Simulation summary

r²SCAN+rVV10 predicts that W$_2$S$_3$Te (space group Pmc2$_1$) (-3.6% uniaxial deformation along [100]) (remark: doubtful) has an effective mass of electrons of 0.47 m_e.
AM05 gives half-Heusler ThPtSn an effective mass of electrons of 0.31 m_e.
GFN1-xTB (tight binding) gives 3R-MoSSe (space group R3m) (-2% uniaxial strain along [11-20]) (remark: doubtful) an effective mass of electrons of 0.91 m_e.
WC gives MgZnSe$_2$ (space group R$\bar{3}$m) (remark: doubtful: the gap is so narrow that the bands may be inverted) an effective mass of electrons of 0.21 m_e.
LDA predicts that Ag3Cu3N2 (space group P-4m2) (+1.5% uniaxial strain along [110], other dimensions held) has an effective mass of electrons of 0.61 m_e.
PBE predicts that AlB$_2$P$_3$ (space group P3m1) (-0.5% uniaxial deformation along [0001]) (remark: doubtful: the gap is so narrow that the bands may be inverted) has an effective mass of electrons of 0.39 m_e.
PBEsol predicts that Cd$_4$HgTe$_5$ (space group Cm) has an effective mass of electrons of 0.03 m_e.
PBEsol gives Al$_2$PAs (space group Ima2) an effective mass of electrons of 0.29 m_e.
PBE gives In$_3$BAl$_2$N$_6$ (space group Cm) an effective mass of electrons of 0.16 m_e.
r²SCAN+rVV10 gives SrAl$_2$TiO$_6$ (space group P4/mmm) an effective mass of electrons of 0.97 m_e.
LDA predicts that CaCdF$_4$ (space group P4/mmm) (biaxial ε$_∥$ = -0.8%, (100) plane) has an effective mass of electrons of 0.49 m_e.
GLLB-SC predicts that a sheet of In2GaAlSe6 has an effective mass of electrons of 0.35 m_e.
r2SCAN predicts that a 2D sheet of In$_5$GaSe$_6$ (+0.75% in-plane biaxial strain) has an effective mass of electrons of 0.19 m_e.
LAK predicts that KCdCl3 (space group Pm-3m) has an effective mass of electrons of 0.29 m_e.
PBE+D3(BJ) gives NiO$_2$ (space group R$\bar{3}$m) (biaxial ε$_∥$ = +1.2%, (0001) plane) an effective mass of electrons of 1.04 m_e.
LDA predicts that MgCdZn$_4$O$_6$ (space group P3m1) (+0.5% uniaxial deformation along [1$\bar{1}$00]) (remark: doubtful: the gap is so narrow that the bands may be inverted) has an effective mass of electrons of 0.13 m_e.
mBJ predicts that Ge$_3$SiO$_8$ (space group R$\bar{3}$) has an effective mass of electrons of 0.28 m_e.
PBEsol predicts that Y$_2$Sc$_2$InGa$_2$N$_7$ (space group Imm2) (biaxial ε$_∥$ = +2%, (010) plane) has an effective mass of electrons of 0.36 m_e.
LDA gives InScS$_3$ (space group P6$_3$/mmc) an effective mass of electrons of 1.03 m_e.
PBE gives NaAlSiO$_4$ (space group P6$_3$) an effective mass of electrons of 0.51 m_e.
PBE predicts that Pb$_2$TiSnO$_6$ (space group P4mm) (-1.2% uniaxial deformation along [001]) has an effective mass of electrons of 0.47 m_e.
GLLB-SC predicts that half-Heusler ZrCoBi (biaxial ε$_∥$ = +3%, (110) plane) (remark: doubtful) has an effective mass of electrons of 1.30 m_e.
optB88-vdW gives InAlS3 (space group C2/m) an effective mass of electrons of 0.16 m_e.
PBEsol predicts that GaZnInO$_4$ (space group R3m) (under 7.5 GPa) has an effective mass of electrons of 0.21 m_e. As measured, GaZnInO4 (amorphous) at ambient pressure has an electron mass of 0.34 m_e.
PBEsol gives Ga2AlPAs2 (space group Pm) (+2% biaxial strain in the (001) plane) an effective mass of electrons of 0.16 m_e.
PBEsol predicts that Li$_2$GaScO$_4$ (space group C2/m) has an effective mass of electrons of 0.47 m_e.
r2SCAN gives CdS (space group P6$_3$mc) an effective mass of electrons of 0.16 m_e. In experiments on CdS (phase not stated), the electron mass is 0.2 m_e (isotropic).
PBE gives BaIn$_2$P$_2$ (space group P6$_3$/mmc) (remark: doubtful: the gap is so narrow that the bands may be inverted) an effective mass of electrons of 0.06 m_e.
GLLB-SC gives Li$_8$SiGeO$_8$ (space group Amm2) (under uniaxial strain of +1.6% in the [010] direction, other dimensions fixed) an effective mass of electrons of 0.71 m_e.
LDA predicts that cubic CaTiO$_3$ (under 1.5 GPa) has an effective mass of electrons of 0.49 m_e.
LDA+SOC predicts that Ga$_3$P$_2$As (space group P3m1) has an effective mass of electrons of 0.08 m_e.
GLLB-SC predicts that half-Heusler HfPtGe has an effective mass of electrons of 0.85 m_e.